Simulation summary

Crystal  Space group  Functional  Energy of formation [eV/atom]
lanthanum beryllium silicide (LaBeSi₃)  #107  r²SCAN  -0.25